Simulation summary

With r2SCAN+rVV10, we obtain for Bi₂AuLa (I4/mmm, #139) a states at the Fermi level per eV per atom of its element (La 5d) of 0.27, a states at the Fermi level per eV per atom of its element (La 4f) of 0.14, a states at the Fermi level per eV per atom of its element (Au 5d) of 0.065, a states at the Fermi level per eV per atom of its element (Bi 6s) of 0.023 and a states at the Fermi level per eV per atom of its element (Bi 6p) of 0.48.

Calculations on NiCoMg (Amm2, #38) with r2SCAN yield a states at the Fermi level per eV per atom of its element (Co 3d) of 0.75 and a states at the Fermi level per eV per atom of its element (Ni 3d) of 0.63.